Calculated properties

We ran HISS on a freestanding sheet of GaAl3N3Sb (remark: doubtful) and found that its density of states within about 0.4 eV of the Fermi level is 0.083 states/eV per atom.
We ran PBEsol on neutral hydrogen at an interstitial site in Sc3Si5 in P31m (24-site supercell, μ_Sc at the Sc-rich limit) and found that its defect formation energy is 0.09 eV.